| Formula | Symmetry | Case | Theory | Remark | Density of states within about 0.2 eV of the Fermi level [states/eV per atom] |
|---|---|---|---|---|---|
| S4WZr | P-6m2, #187 | at the lattice parameters of WMoS4 | r2SCAN+rVV10 | doubtful | 0.122 |